Simulation summary

At the r²SCAN+rVV10 level, tetragonal Bi2OS2 [P4/nmm] shows an electron mass (in the ab plane) of 0.17 m_e and an electron mass (along c) of 23 m_e.

According to r²SCAN+rVV10, tetragonal cesium mercury chromium bromide Cs2Hg2CrBr4 [I4/mmm] has an electron mass (in the ab plane) of 4.8 m_e and an electron mass (along c) of 9.3 m_e.

At the DFT (r2SCAN) level, tetragonal sodium bismuth cadmium fluoride NaBiCd2F8 [I4/mmm] shows an electron mass (in the ab plane) of 0.65 m_e and an electron mass (along c) of 3.0 m_e.

At the r²SCAN+rVV10 level, monoclinic cesium rubidium protactinium selenide Cs2RbPaSe4 [P2/m] shows an electron mass (along b) of 2.7 m_e and an electron mass (along [101]) of 23 m_e.

At the r²SCAN+rVV10 level, monoclinic cesium potassium tin sulfide CsKSnS3 [C2/m] shows an electron mass (along b) of 0.65 m_e, an electron mass (at 4° from the normal to the ab plane) of 1.1 m_e and an electron mass (at 4° from a) of 1.4 m_e.

At the DFT (r2SCAN) level, orthorhombic Zn4CdSe4S [Imm2] shows an electron mass (along a) of 0.14 m_e, an electron mass (along c) of 0.14 m_e and an electron mass (along b) of 0.14 m_e.

At the r²SCAN+rVV10 level, triclinic C14H6Br2O2 [P-1] shows an electron mass (at 16° from [1−10]) of 2.1 m_e, an electron mass (at 11° from [110]) of 6.8 m_e and an electron mass (at 6° from the normal to the ab plane) of 45 m_e.

According to DFT (r2SCAN), orthorhombic BaGeO2S [Cmcm] has an electron mass (along c) of 0.32 m_e, an electron mass (along b) of 0.48 m_e and an electron mass (along a) of 1.0 m_e.

According to DFT (r2SCAN), trigonal SnBiSbO6 [P-31c] has an electron mass (in the ab plane) of 0.40 m_e and an electron mass (along c) of 0.75 m_e.

According to r²SCAN+rVV10, Li2AtBr [P3m1] has an electron mass (in the ab plane) of 0.35 m_e and an electron mass (along c) of 0.32 m_e.

According to DFT (r2SCAN), rhombohedral KTe3O6F [R-3] has an electron mass (in the ab plane) of 1.1 m_e and an electron mass (along c) of 2.0 m_e.

According to DFT (r2SCAN), monoclinic CaYbCN2Br2 [Cm] has an electron mass (along a) of 1.1 m_e, an electron mass (along b) of 1.2 m_e and an electron mass (normal to the ab plane) of 2.4 m_e.